Calculated properties

transition-state theory on rev-vdW-DF2//r²SCAN+rVV10 gives SiHCl3 adsorbed on amorphous SiO2 dried to 1.4 free OH per nm², with strained Si atoms exposed (A = 1.45 nm² per cell) (remark: not checked against measurements; one patch of a glass that a learned potential made; the slab has a lower form) an activation energy for molecular desorption from the Arrhenius equation at 250 °C of 0.40 eV, a log10(k_des/s⁻¹) for molecular desorption at 150 °C of 11.3, a log10(k_des/s⁻¹) for molecular desorption at 250 °C of 12.2 and a log10(k_des/s⁻¹) for molecular desorption at 350 °C of 12.8. transition-state theory on rev-vdW-DF2//r²SCAN+rVV10 gives tricarbonyl(2,3-dimethylbutadiene)ruthenium adsorbed on a full inhibitor layer of acetylacetone (enol) (bound by Hacac + NH2* → C5H7O2* + NH3; 3.4 per nm²), less one molecule per cell, on amorphous Si3N4 with 4.3 NH2 and 4.3 NH per 100 Å² of surface (A = 1.16 nm² per cell) (remark: not checked against measurements; one patch of a glass that a learned potential made; the slab has a lower form; with estimated vibrations) an activation energy for molecular desorption from the Arrhenius equation at 250 °C of 0.60 eV, a log10(k_des/s⁻¹) for molecular desorption at 150 °C of 11.3 and a log10(k_des/s⁻¹) for molecular desorption at 250 °C of 12.7.